Calculated properties

Compound, System, Method, Remark, Result
Nb_Ga-doped α-Ga2O3 (R-3c) at 6.25% Ga-site occupancy (2.6×10^21 cm^-3), "periodic charge-neutral doping, pristine r2SCAN lattice constants, SOC not included", r2SCAN, "the same calculation in HSE06 missed its lab check; the band is ill-defined, so it's taken as rigid; dopant states pin the Fermi level, so the carrier count is an estimate", Fermi level above the valence band edge 4.062 eV
ZnO (space group P6_3mc) doped with 5.9×10²⁰ cm⁻³ of Ta replacing 1.39% of the Zn atoms, "ordered neutral dopants, r2SCAN lattice parameters of the pristine host, site symmetry 3m, spin-orbit coupling neglected", LAK on r2SCAN geometries, "the same calculation in HSE06 missed its lab check; another form is close in energy, and other methods may prefer it", Fermi level above the valence band edge 2.452 eV; rise of the absorption edge 1.078 eV; optical effective mass of the electrons 0.449 m_e; unscreened plasma energy 1.34 eV